Computed values

## Ni2MoS2Se4 (P3m1)
HSE06 results
density of states within about 0.2 eV of the Fermi level: 0.354 states/eV per atom